Calculated properties

r²SCAN gives a neutral Br interstitial in KNaTeBr6 (P312) (27-atom cell, from the pure elements) a formation energy of 0.62 eV.
SOGGA predicts that a neutral Ni vacancy (site 4 of 4) in Ni9In2Sb (P4/mmm) (48-atom cell, from the pure elements) (remark: doubtful: it includes the strain energy of another functional's geometry) has a formation energy of 1.26 eV.
GGA-PBEsol predicts that a neutral selenium interstitial in Cd₃Pb₃S₅Se (P1) (24-atom cell, from the pure elements) has a formation energy of 1.53 eV.
GGA-PBEsol gives a neutral niobium-on-molybdenum antisite defect in Ta₆NbMo intermetallic (Cmmm) (32-atom cell, from the pure elements) a formation energy of 0.26 eV.